Calculated properties

At the r²SCAN level, Al2PSb [R3m] (remark: without LO-TO splitting) shows a top optical phonon of 419 cm-1.
According to HSE12s, intermetallic LaAuGa$_6$ [P4/mmm] (at 15 GPa) (remark: without LO-TO splitting) has a top optical phonon of 312 cm-1.
At the PET-OMat-S (machine-learned potential) level, Pb$_3$SnSeTe$_3$ [P4/mmm] (+2% biaxial strain in the (001) plane) (remark: without LO-TO splitting) shows a top optical phonon of 121 cm-1.
According to GGA-PBEsol, MgGa2Se4 [Cmcm] (remark: without LO-TO splitting) has a top optical phonon of 240 cm-1.
According to GGA-PBEsol, intermetallic Nb$_6$PtAg [Pm$\bar{3}$] (remark: without LO-TO splitting) has a top optical phonon of 274 cm-1.
At the HSE level, intermetallic MgIr$_2$Sn$_2$ [P$\bar{3}$m1] (+1.5% biaxial strain in the (11-20) plane) (remark: without LO-TO splitting) shows a top optical phonon of 306 cm-1.
According to PBEsol+D3, KLaS2 [R-3m] (-1.5% uniaxial strain along [1-100]) (remark: without LO-TO splitting) has a top optical phonon of 245 cm-1.
At the r²SCAN level, the barium gold phosphide Ba$_2$AuP [Fm$\bar{3}$m] (-1.5% biaxial strain in the (111) plane) (remark: without LO-TO splitting) shows a top optical phonon of 152 cm-1.
According to r²SCAN, the barium phosphide Ba$_2$P [I4/mmm] (remark: without LO-TO splitting) has a top optical phonon of 222 cm-1.
According to r²SCAN, BeAg2GeS4 [I-4, no. 82] (+1.12% shear strain between [110] and [001]) (remark: without LO-TO splitting) has a top optical phonon of 513 cm-1.
At the GGA-PBEsol level, SrCa2Zn3 [P4/mmm] (remark: without LO-TO splitting) shows a top optical phonon of 179 cm-1.
According to PET-OMat-S+D3(BJ) (machine-learned potential), CsRbK2Br4 [P2/m] (remark: without LO-TO splitting) has a top optical phonon of 125 cm-1.
At the MACE-MPA-0 (machine-learned potential) level, InBNP [Pmc2$_1$] (remark: without LO-TO splitting) shows a top optical phonon of 660 cm-1.
At the HSE level, Cu2CdSiS2Se2 [Fmm2] (at 0.5 GPa) (remark: without LO-TO splitting) shows a top optical phonon of 483 cm-1.
According to PET-MAD-S 1.6+D3(BJ) (machine-learned potential), NaYSeTe [R3m] (remark: without LO-TO splitting) has a top optical phonon of 210 cm-1.
At the GGA-PBEsol level, ordered PbSe$_{0.5}$Te$_{0.5}$ [Pmm2] (+2.4% uniaxial strain along [010]) (remark: without LO-TO splitting) shows a top optical phonon of 84 cm-1.